bare Si(100), with buckled dimers (p(2×2)), one impact of a neutral 25 eV Kr atom, incident along the normal, on a line that passes 1.79 Å from Si at the top and 0.84 Å from Si 1.4 Å below the top, slab at 0 K by r2SCAN molecular dynamics (remark: not checked against measurements; not converged with the k-mesh; one trajectory, not a mean) -> number of ruptured slab bonds left unhealed between the remaining atoms after relaxation 5, newly formed bond count in the slab among the atoms that remain, after relaxation 9